Q: What does r²SCAN give for a Zn atom (bonded to 3 O; to 4 O without the defect; 3.83 Å from the defect) at an O vacancy (charge 0; the missing O was bonded to 1 Ga and 3 Zn; nearest metals Zn at 1.4 Å, Zn at 1.8 Å, Zn at 1.8 Å, Ga at 3.2 Å and Zn at 3.2 Å) in Ga-Zn-O in the amorphous phase (Ga:Zn at. ratio 1:2) (remark: such values missed their lab check; a learned potential made the glass; includes a lasting rearrangement of the glass; the sign means little, as η is near 1)?
A: The ⁶⁷Zn quadrupole coupling C_Q (eQV_zz/h) is 48.5 MHz and the EFG tensor asymmetry is 0.94.